SnZnSbAs (R3m) | r2SCAN and r2SCAN+rVV10 | electronic dielectric constant: 15.5 | ionic permittivity: 2.41 | index of refraction (n): 3.94 | double refraction: 0.023 | reflectivity below the band gap: 0.354 | clamped-ion polarisability: 22.0 Å³ per formula unit
V$_{3}$WP$_{6}$O$_{24}$ (P1) | r2SCAN+U and HSE06 | electronic dielectric constant: 3.60 | ionic permittivity: 9.87 | index of refraction (n): 1.90 | double refraction: 0.061 | reflectivity below the band gap: 0.096 | clamped-ion polarisability: 49.2 Å³ per formula unit
Al$_{2}$RuTi (F-43m) | r2SCAN | electronic dielectric constant: 26.6 | ionic permittivity: 28.3 | index of refraction (n): 5.16 | double refraction: 0.000 | reflectivity below the band gap: 0.456 | clamped-ion polarisability: 12.2 Å³ per formula unit
dicalcium magnesium disilicate (Ca$_{2}$MgSi$_{2}$O$_{7}$) (P2$_{1}$/c) | HSE06 | electronic dielectric constant: 2.73 | index of refraction (n): 1.65 | double refraction: 0.014 | reflectivity below the band gap: 0.060 | clamped-ion polarisability: 12.9 Å³ per formula unit; vs experiment: Ca2MgSi2O7 (akermanite, P-421m): refractive index = 1.63 (at 589 nm, single value for birefringent crystal), size of the birefringence = 0.007 (at 589 nm)
Zr$_{2}$CrIn$_{2}$S$_{6}$ (C2/m) | HSE06 | electronic dielectric constant: 9.50 | index of refraction (n): 3.08 | double refraction: 0.289 | reflectivity below the band gap: 0.260 | clamped-ion polarisability: 46.1 Å³ per formula unit
tantalum dioxyfluoride (TaO$_{2}$F) (Cc) | HSE06 | electronic dielectric constant: 3.67 | index of refraction (n): 1.92 | double refraction: 0.316 | reflectivity below the band gap: 0.099 | clamped-ion polarisability: 6.64 Å³ per formula unit
Y$_{2}$OS$_{2}$ (P2$_{1}$/c) | r2SCAN | electronic dielectric constant: 5.72 | ionic permittivity: 10.9 | index of refraction (n): 2.39 | double refraction: 0.082 | reflectivity below the band gap: 0.168 | clamped-ion polarisability: 14.1 Å³ per formula unit
PdHg$_{2}$Tl$_{2}$Cl$_{8}$ (C2/m) | HSE06 | electronic dielectric constant: 3.90 | index of refraction (n): 1.98 | double refraction: 0.170 | reflectivity below the band gap: 0.108 | clamped-ion polarisability: 39.8 Å³ per formula unit
VSnO$_{4}$ (I4$_{1}$md) | r2SCAN+U and HSE06 | electronic dielectric constant: 5.41 | ionic permittivity: 138 | index of refraction (n): 2.33 | double refraction: 0.051 | reflectivity below the band gap: 0.159 | clamped-ion polarisability: 9.35 Å³ per formula unit
W$_{2}$MnLa$_{2}$Ba$_{2}$O$_{12}$ (R-3m) | r2SCAN+U and HSE06 (remark: has imaginary modes) | electronic dielectric constant: 4.54 | index of refraction (n): 2.13 | double refraction: 0.105 | reflectivity below the band gap: 0.131 | clamped-ion polarisability: 33.4 Å³ per formula unit | ω$_{LO}$,max: 851 cm⁻¹
C$_{4}$H$_{4}$O$_{4}$N$_{2}$ (P2$_{1}$/c) | r2SCAN and r2SCAN+rVV10 | electronic dielectric constant: 3.27 | ionic permittivity: 1.13 | index of refraction (n): 1.81 | double refraction: 0.644 | reflectivity below the band gap: 0.083 | clamped-ion polarisability: 14.2 Å³ per formula unit
germanium (Ge) | r2SCAN | electronic dielectric constant: 17.5 | ionic permittivity: 0.00 | index of refraction (n): 4.18 | double refraction: 0.000 | reflectivity below the band gap: 0.377 | clamped-ion polarisability: 4.61 Å³ per formula unit; vs experiment: electronic permittivity = 16 (square of refractive index), refractive index = 4 (diamond, 300 K)
FeSb$_{2}$O$_{4}$ (P4$_{2}$/mbc) | r2SCAN+U and HSE06 (remark: has imaginary modes) | electronic dielectric constant: 4.35 | index of refraction (n): 2.09 | double refraction: 0.071 | reflectivity below the band gap: 0.124 | clamped-ion polarisability: 14.1 Å³ per formula unit | ω$_{LO}$,max: 713 cm⁻¹
TaAg$_{3}$Se$_{4}$ (P-43m) | HSE06 | electronic dielectric constant: 4.88 | index of refraction (n): 2.21 | double refraction: 0.000 | reflectivity below the band gap: 0.142 | clamped-ion polarisability: 31.3 Å³ per formula unit
SrFeF4 (I4/mcm) | r2SCAN+U and HSE06 | electronic dielectric constant: 2.23 | ionic permittivity: 8.30 | index of refraction (n): 1.49 | double refraction: 0.012 | reflectivity below the band gap: 0.039 | clamped-ion polarisability: 6.13 Å³ per formula unit
Mn$_{5}$Mg$_{7}$O$_{12}$ (P3m1) | r2SCAN+U and HSE06 | electronic dielectric constant: 3.62 | ionic permittivity: 10.3 | index of refraction (n): 1.90 | double refraction: 0.024 | reflectivity below the band gap: 0.097 | clamped-ion polarisability: 26.7 Å³ per formula unit